Calculated properties

Within HSE06, P on the Te site ($\mathrm{P_{Te}}$) (next to 1 Cd and 3 Hg) in Cd$_{3}$HgS$_{2}$Te$_{2}$ (space group R3m, No. 160) (1 in 8) is found to have a computed widest gap near the Fermi level of 0.575 eV and a computed gap between filled and empty levels of 0.000 eV.

Within PBEsol, Ge on the Sn site ($\mathrm{Ge_{Sn}}$) in a sheet of Ac$_{2}$SnAt$_{2}$ (1 in 7) is found to have a computed widest gap near the Fermi level of 0.308 eV and a computed gap between filled and empty levels of 0.308 eV.

Within r2SCAN, Ga2Al2AsSb3 (space group Pmm2) is found to have a computed widest gap near the Fermi level of 0.517 eV and a computed gap between filled and empty levels of 0.517 eV.

Within HSE06+D3(BJ), As substituting for S in Ga2SeS (space group R-3m) (1 in 8) is found to have a computed widest gap near the Fermi level of 1.462 eV and a computed gap between filled and empty levels of 0.000 eV.

Within HSE06, MgHgZnS$_{3}$ (space group P3m1, No. 156) is found to have a computed widest gap near the Fermi level of 1.915 eV and a computed gap between filled and empty levels of 1.915 eV.

SnZnO$_{2}$ (space group Pm, No. 6) was studied in DSH, where its computed widest gap near the Fermi level equals 2.163 eV and its computed gap between filled and empty levels equals 2.163 eV.

A neutral O interstitial ($\mathrm{O_{i}}$) in CaGa$_{2}$As$_{2}$O$_{7}$ (space group R32, No. 155) (36-atom cell) was studied in DD-r²SCANH, where its computed widest gap near the Fermi level equals 6.662 eV and its computed gap between filled and empty levels equals 6.662 eV.

Within DD-RSH-CAM, Zn$_{5}$SSe$_{2}$Te$_{2}$ (space group I-4m2, No. 119) is found to have a computed widest gap near the Fermi level of 2.458 eV and a computed gap between filled and empty levels of 2.458 eV.